Within r²SCAN+rVV10, GaN(10-10) terminated by one OH per top Ga and one H per top N, after OH→Br substitution of 6.1 per nm² (0.99 nm² cell) is found to have an E_vac(modified) − E_vac(unmodified), each relative to the potential deep in the slab of 1.07 eV.